Computed values

According to GGA-PBEsol, a single Mo adatom on one layer of pseudomorphic Ru on Ta(110) (remark: the adatom is metastable, as it's lower once it enters or rearranges the surface; the clean slab's structure differs between functionals; the added element's arrangement is assumed) has an energy change upon incorporation by exchange with a surface atom of 0.032 eV. At the r²SCAN+rVV10 level, a single Cu adatom on one layer of pseudomorphic Pd on Cu(100) (remark: the adatom is partly embedded, or the surface buckles under it; probably depends on the cell's size; the added element's arrangement is assumed) shows an energy change upon incorporation by exchange with a surface atom of 0.410 eV.